[PBEsol on HSE06 geometries] 4H-CSi [No. 186], C_Si–V_Si center, 4H polytype, charge -3, spin 1/2, on the hexagonal site of Si and the quasi-cubic site of Si, about Cs symmetry, nucleus: Si with 4 C at 1.86 to 1.92 Å, 1.88 Å from the atom with the most spin, mean of 2 alike: Voronoi spin population of the atom = 0.011 electrons
[r2SCAN on HSE06 geometries] Si-I, B_Si–Mn_i center, charge 0, spin 2, about Cs symmetry, nucleus: Si with 4 Si at 2.35 to 2.46 Å and 1 Mn at 2.46 Å, 2.46 Å from the atom with the most spin, mean of 2 alike: Voronoi spin population of the atom = 0.081 electrons
[PBEsol on HSE06 geometries] monoclinic HfO2, N_O–N_O center, charge -1, spin 1/2, on the O site with 4 Hf at a mean 2.20 Å and the O site with 4 Hf at a mean 2.20 Å, about Ci symmetry, nucleus: Hf with 5 O at 2.05 to 2.26 Å and 2 N at 2.11 to 2.25 Å, 2.11 Å from the atom with the most spin, mean of 2 alike (remark: this charge is never the stable one): Voronoi spin population of the atom = 0.008 electrons
[PBEsol on HSE06 geometries] beta-N4Si3, Al_Si–V_N center, charge +1, spin 1/2, on the N site with 3 Si at a mean 1.73 Å, about Cs symmetry, nucleus: Si with 3 N at 1.69 Å, with the most spin, mean of 2 alike (remark: this charge is never the stable one): Voronoi spin population of the atom = 0.247 electrons